First-principles data

Au4 Cu5 Si1(100) surface (No. 65) was studied in DFT-r2SCAN, where its electron work function equals 4.85 eV. La2 Ni1 Si2(010) surface (No. 63) was studied in RPBE (remark: on (010), next to La and Ni), where its DFT-RPBE energy of side-by-side N<sub>2</sub> dissociation products equals -2.04 eV.